| Compound | Space group | Case | Functional | Remark | Result |
|---|---|---|---|---|---|
| Ba,Mo-codoped polar orthorhombic HfO2 (Pca2₁) with 6.25% Ba and 6.25% Mo on the cation sites | - | no applied stress, one quasirandom Hf28Ba2Mo2O64 supercell, single-domain homogeneous reversal by way of the T phase (P4_2/nmc) | DFT-PBEsol | the same calculation in r2SCAN+rVV10 missed its lab check; the tetragonal structure is distorted; real films switch at far lower fields | ideal coercive field from the steepest point of the switching energy profile, forward 9.6 MV/cm; intrinsic switching field from the maximum slope of the energy path, backward 11.1 MV/cm |
| zinc-blende GaAs | F-43m | N on As's site next to S on As's site, charge 0, spin 1/2, about Cs symmetry, nucleus: Ga with 1 S at 2.42 Å and 3 As at 2.44 to 2.45 Å, 4.46 Å from the atom with the most spin | r2SCAN on HSE06 geometries | this charge is never the stable one; probably depends on the cell's size; rough, as it's sensitive to the k-mesh; the isotropic part lacks core polarization; in a test radical the isotropic part was over 25% off the all-electron value | isotropic hf interaction constant a of ⁶⁹Ga 182 MHz; axial hyperfine coupling constant b of ⁶⁹Ga (with A∥ = a + 2b) 5.55 MHz |
| As vacancy near the interface of pseudomorphic In0.5Al0.5As on In0.5Ga0.5As(001) | - | 3.7 Å into In0.5Ga0.5As from interface no. 1, site having 2 Ga and 2 In atoms as bonding partners | DFT-HSE06 | one site in one model; the defect moves or rebonds away from this site; not converged with the cell's size; this method missed its lab check | effective electron correlation energy, U_eff, of the defect in charge state -2 -0.18 eV |
| amorphous SiO2 with 4.1 OH per nm² | - | band of the symmetric C-H stretch of CH2 bonded to two C (mixed with the symmetric C-H stretch of CH3 bonded to C; one mode per cell) at the reacting site after the step O-H* + O-Si(nPr)Cl2* → (O)2Si(nPr)Cl* + HCl (earlier: Si(nPr)Cl3 binds at O-H and loses Cl as HCl), 1.5 nm² cell | DFT-PBEsol | such values missed their lab check in r2SCAN+rVV10; one small patch, and a learned potential made the glass; the product may have lower forms | vibrational frequency in the harmonic approximation 2953 1/cm |
| ZrB2 | P6/mmm | Sb hopping between interstitial positions | RPBE on r2SCAN geometries | not checked against measurements | in-plane migration barrier, (001) plane 3.07 eV; upper bound on the 3D migration barrier 5.78 eV; energy of the true interstitial relative to the lowest-energy configuration, in which it occupies a host site 3.37 eV; interstitial migration energy E_m along a path that never takes a substitutional site 2.78 eV |
| the reaction AlH(CH3)2* → Al(CH3)2* + H* on Al/Ni-terminated NiAl(110) precovered with 3.7 (Cp) per nm² | - | 1.64 nm² cell | r2SCAN+rVV10//rev-vdW-DF2 | the same calculation in rev-vdW-DF2 missed its lab check on clean surfaces' barriers; an adsorbed state may be short-lived; the layer rearranges into a higher form than its reference, and a lower one may exist | reverse activation energy relative to the separately adsorbed products 0.28 eV |
| SiH2Cl2* → SiH2Cl* + Cl* on Si-terminated C54-TiSi2(111) with preadsorbed CH3CH(CH3)O at 4.4 nm⁻² | - | surface cell area 1.36 nm² | harmonic transition-state theory on r2SCAN+rVV10//rev-vdW-DF2 | the same calculation in rev-vdW-DF2 missed its lab check on clean surfaces' barriers; the surface itself rearranges; the layer rearranges into a higher form than its reference, and a lower one may exist; the layer has a lower arrangement that the search missed; counts from the reactant's rearranged layer; the top may be too high, as its layer is in a higher form than the reactant's; the search may have missed a lower arrangement of the layer; getting through the layer probably has a higher barrier | base-10 logarithm of the per-site reverse rate constant in s⁻¹ at 300 °C and unit coverages 6.0 |
| the reaction chd* → cyclo[CH2CHCHCHCHCH]* + H* on Rh(111) precovered with 9.9 F per nm² | - | 1.01 nm² cell, chd: 1,3-cyclohexadiene | optB88-vdW//rev-vdW-DF2 | the same calculation in rev-vdW-DF2 missed its lab check on clean surfaces' barriers; any barrier to entering the layer is left out | transition-state level on the energy profile, with the gas-phase reactant as zero -2.40 eV |
| reaction Ni(CH2CHCH2)(Cp)* → Ni(CH2CCH2)(Cp)* + H* on Si-terminated NiSi2(111) precovered with 5.2 H per nm² | - | surface cell area 1.15 nm² | RPBE//rev-vdW-DF2 | the saddle is mainly another motion than the bond's breaking | activation barrier relative to the adsorbed reactant 1.35 eV; transition-state level on the energy profile, with the gas-phase reactant as zero 1.18 eV |
| monoclinic ZrO2 | - | N interstitial (N_{i}), net magnetization 0 μB (q = +1), 1 μB (q = 0), metastable geometry for q = +1 | DFT-r2SCAN | a lower electronic state was found; one charge is never the lowest (negative U); one vibration describes it poorly; from an extrapolated curve; such barriers missed their lab check, and real ones can be far lower | electron capture barrier E_b (classical, CCD, initial charge state q = +1) 0.29 eV |
| a-Si:H with 10 at.% H (H12Si108 model) | - | one Kr atom, at rest in the lowest-energy site of one cell, centered 2.57 Å from the nearest atom of the pristine glass, shortest contact Kr–H 2.68 Å | r2SCAN+rVV10 | a learned potential made the glass | Bader charge on Kr -0.02 e; maximum atomic displacement of the glass 0.13 Å; distortion energy of the glass matrix 0.03 eV |
| pristine InP (110) facet | - | C atom (in C2H5Zn; bonded to 2 H, C and Zn) of the adsorbed product of the step ZnEt2 → ZnEt* + Et*, adsorption density 0.68 nm⁻² | r2SCAN on r2SCAN+rVV10 geometries | the product may have lower forms | C Bader charge (ground state) -0.24 e; Bader atomic charge q(C) in the core-hole final state, hole charge counted -1.12 e; increase in the adsorbate's Bader electron population with the core hole (an overestimate of the charge transfer) 0.33 |